Simulation summary

* rhombohedral AlBSb<sub>2</sub> (R3m, No. 160), (11-20) surface, 6.0 Å film: PET-MAD-S 1.6 (machine-learned potential) specific surface energy 0.53 J m-2
* monoclinic WMo<sub>2</sub>Ge<sub>4</sub>Si<sub>2</sub> (C2/m, No. 12), (001) surface, 12.5 Å film: PBE electronic DOS in a window of about ±0.2 eV centered on the Fermi energy 0.473 states/eV per atom
* 3R-MoSSe, ultrathin sheet, 4 layers: PBE+D3(BJ) (remark: doubtful) E<sub>vac</sub> − E<sub>F</sub> 5.72 eV
* tetragonal HfPtBi (I4mm, No. 107), point defect Hf<sub>i</sub> (q = 0), 27-atom cell: PBE largest displacement of a host atom 1.640 Å
* orthorhombic Hf<sub>3</sub>ZnN (Cmcm, No. 63), point defect Zn<sub>i</sub> (q = 0), 30-atom cell: r2SCAN+rVV10 electronic DOS in a window of about ±0.4 eV centered on the Fermi energy 0.494 states/eV per atom
* rock-salt CdS (Fm-3m), (110) surface, 9.5 Å film: PBEsol specific surface energy 0.75 J m-2
* trigonal ordered Sn<sub>0.5</sub>Si<sub>4.5</sub>C (P3, No. 143): GFN1-xTB (tight binding) elastic constant C<sub>44</sub> 40.43 GPa, maximum zone-centre vibrational frequency of the computational cell 656.8 cm⁻¹, mixing enthalpy with respect to P3 SnSi<sub>3</sub> and P3 CSi<sub>3</sub> -40.36 meV atom⁻¹, ν<sub>VRH</sub> 0.299, longitudinal wave velocity of the polycrystalline aggregate 7.848 km/s, polycrystalline shear wave velocity 4.200 km/s
* trigonal ordered AlSe<sub>0.75</sub>S<sub>0.25</sub> (P3m1, No. 156), point defect Sn<sub>Al</sub> (site 3 of 4), 1 in 16: PBE+D3(BJ) (remark: doubtful) substitution energy 1.37 eV
* trigonal Mg<sub>2</sub>Zn<sub>2</sub>S<sub>3</sub>Se (P3m1, No. 156), (11-20) surface, 7.9 Å film: r2SCAN ionization potential (IP) 6.23 eV
* rhombohedral ordered Sn<sub>0.25</sub>Si<sub>0.25</sub>Ge<sub>0.5</sub> (R3m, No. 160), (11-20) surface, 8.2 Å film, hydrogen-capped: PBEsol surface energy referenced to the bulk and molecular H<sub>2</sub> 0.257 J m-2
* beta-AlGaO3 (C2/m), (100) surface, 5.9 Å film: LDA ionization potential (IP) 7.23 eV
* trigonal PtCu<sub>2</sub> (P-3m1, No. 164): PBEsol electronic DOS in a window of about ±0.2 eV centered on the Fermi energy 0.365 states/eV per atom, ⟨v<sub>F</sub>⟩ 8.148 10⁵ m/s
* KFe2S3 (Cmcm), neutral S vacancy (4-fold site), 24-atom cell: PBEsol (remark: doubtful) electronic DOS in a window of about ±0.4 eV centered on the Fermi energy 0.518 states/eV per atom, spin polarization ratio near the Fermi energy 4.58 %, total spin moment per cell 3.881 μ_B, maximum local spin moment 1.950 μ_B
* Ti2HfCN2 (P-3m1), (10-10) surface, 5.3 Å film: LDA average nearest-neighbour interatomic distance 1.948 Å, z<sub>max</sub> − z<sub>min</sub> of the slab's atomic positions 4.073 Å, shortest interatomic distance d<sub>min</sub> 1.921 Å
* rhombohedral Lu<sub>4</sub>AlGa<sub>3</sub>O<sub>12</sub> (R3, No. 146): HSE06 (remark: doubtful: it includes the strain energy of another functional's geometry) mixing enthalpy with respect to R32 LuAlO<sub>3</sub> and R32 LuGaO<sub>3</sub> -0.048 meV atom⁻¹
* triclinic Hf<sub>2</sub>S<sub>2</sub>TeSe (P-1, No. 2): r2SCAN+D3(BJ) heat of formation -1.58 eV/atom